First-principles data

ordered Ba0.5Sr0.5In2 (P-6m2) by the RPA on formation and cohesion (on r2SCAN's orbitals) -> RPA atomization energy per atom 2.73 eV atom⁻¹
MnP2O7 (Pa-3) by r2SCAN+U -> E_form -2.18 eV atom⁻¹
β-SrBr2 (Fm-3m) by hybrid DFT (HSE06) -> computed energy gap 5.32 eV
(111) ErCrCoSi2 surface (P4/nmm) by DFT (r2SCAN) -> surface energy 1.79 J/m2
MnO (P63/mmc), (20-21) surface by r2SCAN+U (remark: may be polar) -> surface energy 1.18 J/m2
TiTa2AgZnSn2Ge (Pmm2) by DFT (r2SCAN) -> E_form 0.03 eV atom⁻¹
Sr4SiSe2 (Amm2) by DFT (r2SCAN) -> average volume per atom 32.6 Å³ per atom
BiRuO4 (P2/c) by DFT (r2SCAN) -> calculated density 8.11 g/cc, formation energy ΔEcp relative to the most competing phases 30 meV/atom, atomisation energy per atom 4.49 eV atom⁻¹
Cs4NaPbNS3 (P-1) by DFT (r2SCAN) (remark: the magnetic order is undecided) -> net spin moment 0.05 μB/atom
Li3CoMnAlMo2O8 (C222) by r2SCAN+U -> calculated density 5.18 g/cc, formation energy ΔEcp relative to the most competing phases 59 meV/atom
Ti4Si (C2/m) by DFT (r2SCAN) -> calculated density 4.51 g/cc, formation energy ΔEcp relative to the most competing phases 32 meV/atom, atomisation energy per atom 5.08 eV atom⁻¹, DOS(EF) 0.60 per eV per atom
ScGaSiO5 (Pnnm) by DFT (r2SCAN) -> computed lowest direct bandgap 4.50 eV